First-principles data

At the r2SCAN level, a Pb-for-As substitution (Pb_As) in Zr4C2SbAs (P-6m2) (1 in every 4 substituted) shows a density of states within about 0.4 eV of the Fermi level of 0.445 states/eV per atom.
According to r2SCAN+rVV10, a Ni-for-Fe substitution (Ni_Fe) in FeGe2 (I4/mcm) (1 in every 8 substituted) has a density of states within about 0.4 eV of the Fermi level of 0.422 states/eV per atom, a spin polarisation near the Fermi level of -10.47 %, a net spin moment of the cell of 9.987 μB and a largest spin moment on one atom of 2.065 μB.
According to PBEsol, a B-for-S substitution (B_S) in Ti2InS (R3m) (1 in every 7 substituted) has a density of states within about 0.4 eV of the Fermi level of 0.674 states/eV per atom.
According to r2SCAN+rVV10, neutral Pb on the Ba site (Pb_Ba) in Ba2PbRuO6 (I4/m) (30-atom simulation cell) has a density of states within about 0.4 eV of the Fermi level of 0.143 states/eV per atom, a spin polarisation near the Fermi level of 12.54 %, a net spin moment of the cell of 9.059 μB and a largest spin moment on one atom of 1.817 μB.
At the HSE06 level, an Al-for-Sn substitution (Al_Sn) (next to 6 In and 6 Sn) in In7Sn5 (Pmm2) (with 6.67% aluminum) shows a density of states within about 0.4 eV of the Fermi level of 0.426 states/eV per atom.
According to r2SCAN+D3(BJ), a neutral Te interstitial in 2H-NbTe2 (P63/mmc) (24-atom cell) has a density of states within about 0.4 eV of the Fermi level of 0.426 states/eV per atom.
According to MVS, an Ir-for-Mn substitution (Ir_Mn) in Heusler MnCo2Ge (with 12.5% iridium) has a density of states within about 0.4 eV of the Fermi level of 0.448 states/eV per atom, a spin polarisation near the Fermi level of -1.75 %, a net spin moment of the cell of 42.31 μB and a largest spin moment on one atom of 3.357 μB.
At the OFR2 level, Pt8Au (I4/mmm) shows a density of states within about 0.4 eV of the Fermi level of 1.483 states/eV per atom.
At the vdW-DF-cx level, Ni substituting for Li in β-LiPb (Pm-3m) (25% Ni) shows a density of states within about 0.4 eV of the Fermi level of 0.438 states/eV per atom.
According to HSE06, a neutral Ru vacancy (site 4 of 5) in Ru5Rh4Pt (Pm) (40-atom cell) has a density of states within about 0.4 eV of the Fermi level of 0.859 states/eV per atom.
According to r2SCAN, Ti substituting for Sc in LaScAl2 (Fm-3m) (1 in 8) has a density of states within about 0.4 eV of the Fermi level of 0.559 states/eV per atom.
According to LDA, α-Ta2C has a density of states within about 0.4 eV of the Fermi level of 0.305 states/eV per atom.
At the rVV10 level, a Br-for-Te substitution (Br_Te) (site 1 of 3) in ordered In2S0.5SeTe1.5 (Cm) (1 in every 9 substituted) shows a density of states within about 0.4 eV of the Fermi level of 0.215 states/eV per atom.
At the PBEsol level, a Zn-for-Mg substitution (Zn_Mg) in Mg4Rh7As6 (Im-3m) (1 in every 8 substituted) shows a density of states within about 0.4 eV of the Fermi level of 0.353 states/eV per atom.
At the PBEsol level, In2Au2Sn3 (I4mm) shows a density of states within about 0.4 eV of the Fermi level of 0.409 states/eV per atom.
According to PBEsol, a Sb-for-Sn substitution (Sb_Sn) in SrIrZnSn (R3m) (1 in every 8 substituted) has a density of states within about 0.4 eV of the Fermi level of 0.443 states/eV per atom.
At the HSEsol level, a Co-for-Ru substitution (Co_Ru) in MgRuAs (P4/nmm) (1 in every 8 substituted) shows a density of states within about 0.4 eV of the Fermi level of 0.367 states/eV per atom.
At the r2SCAN+rVV10 level, a Ti-for-Ta substitution (Ti_Ta) (site 1 of 4) in ordered Ta1.6Nb0.4C (P-1) (1 in every 16 substituted) shows a density of states within about 0.4 eV of the Fermi level of 0.277 states/eV per atom.
According to rVV10, TiMo3Se7Te (P1) has a density of states within about 0.4 eV of the Fermi level of 0.440 states/eV per atom.
At the AM05 level, V5Se4 (I4/m) shows a density of states within about 0.4 eV of the Fermi level of 0.779 states/eV per atom.
According to SCAN+rVV10, neutral Te on the Zr site (Te_Zr) in Zr2N2Te (P-3m1) (30-atom simulation cell) has a density of states within about 0.4 eV of the Fermi level of 0.102 states/eV per atom.
According to r2SCAN+SOC, In substituting for Ge in L12 Ni3Ge (Pm-3m) (1 in 8) has a density of states within about 0.4 eV of the Fermi level of 0.724 states/eV per atom.
At the rev-vdW-DF2 level, a Sn-for-Mg substitution (Sn_Mg) (next to 3 Ni and 5 Rh) in Mg4Rh3Ni (R-3m) (1 in every 16 substituted) shows a density of states within about 0.4 eV of the Fermi level of 0.549 states/eV per atom.
At the rSCAN level, RhPt3 (Pm-3m) shows a density of states within about 0.4 eV of the Fermi level of 1.548 states/eV per atom.